Computed values

β-BaCu4S3 (010) on top of InSe (0001) (P6_3/mmc) by r2SCAN+rVV10 with HSE06 band edges → valence offset (film less substrate) 1.06 eV, conduction offset (film less substrate) 0.80 eV
hexagonal Zr5Ge3 (10-10) on top of cubic SiGe (110) by r2SCAN+rVV10 → shortest distance across 2.58 Å, interface dipole -1.02 eV
crystalline MoN electrode on a-HfSiO4, with 2 O/nm² at the interface by DFT (r2SCAN) (remark: a learned potential made the glass; this method failed its lab check) → effective work function 4.818 eV
bcc Cs (110) on top of tetragonal LaCuOSe (100) by r2SCAN+rVV10 (remark: this method failed a lab check: work of separation) → work of separation 0.46 J/m²
cubic LaPb3 (100) contact on monoclinic InTaO4 (11-1) by r2SCAN+rVV10 with HSE06 band edges (remark: this method failed a lab check: a barrier's change between two metals on one substrate) → electron barrier 1.43 eV, hole barrier 3.92 eV
Ga (010)–ZrO2 (−111) (baddeleyite structure) interface by r2SCAN+rVV10 (remark: this method failed a lab check: a work of adhesion's change between two substrates) → work of separation 0.91 J/m², work of adhesion (at most twice the metal's surface energy) 0.91 J/m², contact angle 108 degrees
Sc3Si5(11-20)/Si(001) interface with N substituted for Si, 2D concentration of 1.12×10¹⁴ atoms per cm² by DFT (r2SCAN) (remark: another sort of site lies lower; an idealized interface; this method failed its lab check) → electron barrier 0.12 eV, hole barrier 0.65 eV
tetragonal Sr4P2O (001) on top of tetragonal CuBSe2 (101) by r2SCAN+rVV10 → work of separation 1.32 J/m², shortest distance across 2.10 Å, interface dipole -0.86 eV